Simulation summary

With r2SCAN, we obtain for (111) cleavage through a layer of substitutional Os on Ir sites in cubic Ir (space group Fm-3m) (Os coverage 3.91 atoms nm⁻² or 1 per 4 primitive 1×1 cells, no net cell charge, cleavage through a 2.22 Å interlayer gap) (remark: not checked against measurements) a change in rigid work of separation per Os atom relative to the pure crystal of 0.36 eV, a σ_max of the rigid traction–separation curve of 44.4 GPa and a relative change in peak traction with respect to the pure crystal of 4.5 %.